First-principles data

Ti₃MoRu₂ in P4/mmm
functional: RPA@r2SCAN
formation energy per atom: -0.51 eV atom⁻¹

In2Se in C2/m, on the lattice of In2Te
functional: DFT (PBEsol)
remark: doubtful
electronic density of states near the Fermi level (within about 0.2 eV): 0.220 states/eV per atom